Calculated properties

akimotoite (MgSiO₃) [R-3]
functional: DSH
calculated widest gap near the Fermi level: 10.06 eV
calculated gap between filled and empty levels: 10.06 eV
lab value: MgSiO3 (enstatite, Pbca): band gap 8.8 eV (300 K, normal-incidence specular reflectance)

CrPt₇ [Fm-3m], iron incorporated on the platinum sublattice (Fe_Pt) (next to 12 Pt), 14.3% Fe doping
functional: LDA
density of states within about 0.4 eV of the Fermi level: 1.074 states/eV per atom
spin polarisation near the Fermi level: 7.33 %
net spin moment of the cell: 7.096 μB
largest spin moment on one atom: 3.284 μB